DFT results

ordered WS0.75Se1.25 (space group P3m1), +2% biaxial strain in the (0001) plane, other dimensions held by revTPSS => hole eff. mass (directional harmonic avg.) 0.741 m0
AlInN2 (space group P3m1), on the lattice of AlGaN2 by GLLB-SC => calculated lowest direct band-gap energy E_dir 2.769 eV [observed: Al0.5In0.5N (alloy, wurtzite, P63mc): optical gap = 2.56 eV (film, sputtered on sapphire, degenerate n-type 10^20-10^21 cm-3, Burstein-Moss shifted)]
ordered W0.5Mo0.5Se0.75Te1.25 (space group Pm), +1% uniaxial strain along [010] by optB88-vdW => electronic density of states near the Fermi level (within about 0.4 eV) 0.335 states/eV per atom
Al4C2Sn (space group R3m) by PET-MAD-S 1.6 (machine-learned potential) => V/N 15.2 A^3/atom